Computed values

| crystal | space group | system | method | remark | formation energy [eV] |
|---|---|---|---|---|---|
| Sr2Cu4GeAs3 | P-4m2 | neutral Sr vacancy, 30-atom cell, from the pure elements | r2SCAN+SOC | doubtful: it includes the strain energy of another functional's geometry | 3.82 |
| ordered In0.625Ga0.375Te | No. 139 | neutral tellurium-on-gallium antisite (TeGa) (site 1 of 2), 32-atom simulation cell, with respect to the elemental phases | DFT (PBEsol) | doubtful | 0.42 |
| Al3Ga3P5Sb | No. 156 | neutral gallium vacancy (VGa) (site 1 of 3), 36-atom simulation cell, with respect to the elemental phases | r2SCAN+SOC | doubtful: it includes the strain energy of another functional's geometry | 4.24 |
| Zn2HgMg2Te5 | No. 44 | neutral zinc-on-magnesium antisite (ZnMg), 30-atom simulation cell, with respect to the elemental phases | r2SCAN+SOC | doubtful: it includes the strain energy of another functional's geometry | 1.04 |
| Zn5AuNi6 | No. 10 | neutral zinc vacancy (VZn) (next to 8 Ni and 4 Zn), 24-atom simulation cell, with respect to the elemental phases | r2SCAN meta-GGA | - | 2.28 |
| W5Nb11 | No. 221 | neutral carbon in an interstitial position (C(i)), supercell of 32 atoms, under tungsten-rich conditions | HSE06 hybrid DFT | doubtful: it includes the strain energy of another functional's geometry | -0.87 |
| In8PAs6Sb | No. 8 | neutral arsenic vacancy (VAs) (site 4 of 6), 32-atom simulation cell, with respect to the elemental phases | MS0 | doubtful: it includes the strain energy of another functional's geometry | 2.28 |
| CuInAl4O8 | F-43m | neutral F interstitial, 28-atom cell, from the pure elements | SevenNet-l3i5 (machine-learned potential) | - | -0.90 |
| Hf3ZrMn2 | P4/mmm | neutral Hf vacancy (14-fold site), 24-atom cell, from the pure elements | r2SCAN meta-GGA | doubtful | 1.51 |
| Sc3Cu6Ga5 | C2/m | neutral Cu vacancy (next to 5 Cu, 4 Ga and 2 Sc), 28-atom cell, from the pure elements | PET-OMAD-S (machine-learned potential) | - | 1.07 |
| Ga4InZn3Ca2 | No. 115 | neutral gallium-on-zinc antisite (GaZn) (8-fold site), 30-atom simulation cell, with respect to the elemental phases | HSE06 hybrid DFT | doubtful: it includes the strain energy of another functional's geometry | -0.07 |
| NiCo5Se8 | No. 119 | neutral oxygen in an interstitial position (O(i)), 28-atom simulation cell, with respect to the elemental phases | r2SCAN+rVV10 | doubtful: it includes the strain energy of another functional's geometry | -0.11 |